PBE0 predicts that monoclinic Be4KLi2NaPSb3 [Cm] (remark: doubtful: it includes the strain energy of another functional's geometry) has an energy of mixing from KNaLi2Be4P4 and KNaLi2Be4Sb4 in the C2/m structure of 22.65 meV/atom.
PBE0 gives KNaLi2Be4SbP3 [Cm] (remark: doubtful: it includes the strain energy of another functional's geometry) an energy of mixing from KNaLi2Be4P4 and KNaLi2Be4Sb4 in the C2/m structure of 37.62 meV/atom.